{"formula": "Zn2SnGeO6", "sg": "R3", "case": "-3% biaxial strain in the (0001) plane", "xc": "PBE", "length of lattice vector a [Å]": 5.066, "lattice constant c [Å]": 14.13, "crystal density [g cm⁻³]": 6.631, "average nearest-neighbor distance [Å]": 1.942, "smallest first-neighbour distance of zinc [Å]": 1.973, "longest Zn–neighbour distance in the first coordination sphere [Å]": 1.990}
{"formula": "HfMoS2Te2", "sg": "P3m1", "xc": "rev-vdW-DF2", "length of lattice vector a [Å]": 3.492, "lattice constant c [Å]": 13.24, "crystal density [g cm⁻³]": 7.052, "average nearest-neighbor distance [Å]": 2.596, "smallest first-neighbour distance of hafnium [Å]": 2.495, "longest Hf–neighbour distance in the first coordination sphere [Å]": 2.495}